Simulation summary

An O atom (bonded to 2 In and 1 Ga; to 3 In and 1 Ga without the defect; 2.80 Å from the defect) at interstitial H (charge -1; as H on metal; nearest metals In at 1.7 Å, Ga at 1.9 Å, Ga at 2.9 Å, In at 3.4 Å and In at 3.5 Å) in amorphous InGaZnO4 was studied in LAK on r2SCAN geometries (remark: such values missed their lab check; a learned potential made the glass; usually not the lowest form at this charge), where its NQCC C_Q for ¹⁷O equals 4.25 MHz.